{"compound": "cubic thulia", "method": "r²SCAN", "bulk modulus B0 [GPa]": 166, "observed": "bulk modulus 130 GPa (293 K)"}
{"compound": "(111) cubic Ni15Ir8B6 surface", "space_group": "Fm-3m", "system": "slab: large", "method": "r²SCAN", "adsorption energy of H2O calculated with the r²SCAN functional [eV]": -0.77}
{"compound": "orthorhombic zinc aluminum telluride", "space_group": "Pmn21", "system": "carriers: holes", "method": "HSE06 with spin-orbit coupling where it matters, averaged at 300 K, over all directions", "avg. mh* at the HSE06 level [m_0]": 0.53}
{"compound": "orthorhombic InTiMo2O6", "space_group": "Amm2", "method": "r²SCAN", "V/N [Å3/atom]": 14.3}
{"compound": "Zr3MoN4", "space_group": "Pm-3m", "method": "r²SCAN", "total magnetic moment per atom [Bohr magnetons per atom]": 0.21}
{"compound": "monoclinic Li2SrCaCuPN4", "space_group": "P21", "method": "HSE", "theoretical min. direct gap [eV]": 3.38, "theoretical Eg^SOC [eV]": 3.02, "ρ_calc [g cm⁻³]": 3.92, "energy relative to the most stable decomposition products [meV per atom]": 79}
{"compound": "(001) monoclinic TlGaO2(OH)2 surface", "space_group": "P21/c", "method": "r2SCAN+rVV10", "semilocal ionization energy [eV]": 7.19, "semilocal EA [eV]": 5.44}
{"compound": "(113) omega-FeCu2Al7 surface", "system": "nonmagnetic calculation", "method": "r²SCAN", "E_surf [J m⁻²]": 1.51}
{"compound": "Ac2MgHfO6", "space_group": "R-3", "method": "PBE0", "theoretical min. direct gap [eV]": 7.08, "theoretical Eg^SOC [eV]": 7.00, "ρ_calc [g cm⁻³]": 9.19}
{"compound": "orthorhombic Ba2HoGaSe5", "space_group": "Cmc21", "method": "HSE", "remark": "4f levels left out", "theoretical min. direct gap [eV]": 1.98, "theoretical Eg^SOC [eV]": 1.85}
{"compound": "tetragonal Rb2PdGeO4", "space_group": "P42/n", "method": "DD-RSH-CAM with spin-orbit coupling", "theoretical Eg [eV]": 4.32}
{"compound": "KCuTiSe2S", "space_group": "Cmcm", "system": "(132) surface", "method": "r²SCAN", "E_surf [J m⁻²]": 0.30}
{"compound": "rhombohedral MgAl2Se2S2", "space_group": "R-3m", "method": "HSE06+D3", "ΔHf [eV atom⁻¹]": -1.17}
{"compound": "ScSe2", "space_group": "C2/m", "method": "r²SCAN", "ΔHf [eV atom⁻¹]": -1.58}
{"compound": "CuNiVO4", "space_group": "Imma", "method": "r2SCAN+rVV10", "ρ_calc [g cm⁻³]": 5.58, "energy relative to the most stable decomposition products [meV per atom]": 32, "cohesive energy (E_coh) [eV atom⁻¹]": 5.38}
{"compound": "monoclinic Fe12Sb2O21", "space_group": "P2/c", "method": "r2SCAN+U", "V/N [Å3/atom]": 11.0}
{"compound": "Sr12Bi11Cu12CmS36", "space_group": "Pm", "method": "r²SCAN", "ρ_calc [g cm⁻³]": 5.59, "energy relative to the most stable decomposition products [meV per atom]": 12, "cohesive energy (E_coh) [eV atom⁻¹]": 3.95}
{"compound": "orthorhombic La2GeSi3", "space_group": "Imm2", "method": "HSE", "total magnetic moment per atom [Bohr magnetons per atom]": 0.00}
{"compound": "cubic B4AsP3", "space_group": "P-43m", "method": "r2SCAN+rVV10", "ρ_calc [g cm⁻³]": 3.62, "energy relative to the most stable decomposition products [meV per atom]": 14, "cohesive energy (E_coh) [eV atom⁻¹]": 5.25}
{"compound": "monoclinic Rh4In3Al", "space_group": "P2/m", "method": "r²SCAN", "theoretical Eg [eV]": 0.00}
{"compound": "monoclinic AlWO4F", "space_group": "C2/c", "method": "r²SCAN", "V/N [Å3/atom]": 14.0}
{"compound": "(0001) trigonal Sc7As3S6 surface", "space_group": "P-31m", "method": "r²SCAN", "E_surf [J m⁻²]": 0.67}
{"compound": "tetragonal TaMo7Ge4Si12", "space_group": "I4/mmm", "system": "interstitial H atom", "method": "r²SCAN", "interstitial hydrogen binding energy [eV]": -0.86, "ΔV_rel(H_i) [Å3]": 2.9, "Δμ_tot of the cell upon incorporation of a single H atom [Bohr magnetons]": 0.00}
{"compound": "orthorhombic CsAuUSe3", "space_group": "Cmcm", "method": "r2SCAN+rVV10", "surface energy weighted by Wulff facet area fractions [J m⁻²]": 0.46, "surface area fraction of the dominant form on the equilibrium crystal shape [%]": 40, "flatness of the minimum-surface-energy crystal shape": 1.46, "elongation of the equilibrium morphology": 1.2, "particle sphericity from the Wulff construction": 0.88, "formation energy of a 5 nm nanoparticle [eV atom⁻¹]": -1.147}